{"compound": "Pd6VY", "space_group": "P4/mmm, no. 123", "method": "DFT-r2SCAN", "net magnetization [μB/atom]": 0.0}
{"compound": "FeCsF4", "space_group": "P4/nmm, no. 129", "method": "r²SCAN+U", "electric field gradient V_zz at Fe [×10²¹ V/m²]": -8.12, "quadrupole asymmetry parameter for iron": 0.00}
{"compound": "Pt6NiZr", "space_group": "C2/m, no. 12", "method": "DFT-r2SCAN", "Zr magnetic moment [μB]": -0.04, "Ni magnetic moment [μB]": 0.98}
{"compound": "boron iodide", "space_group": "P6_3/m, no. 176", "method": "DFT-HSE06", "computed bandgap [eV]": 3.5}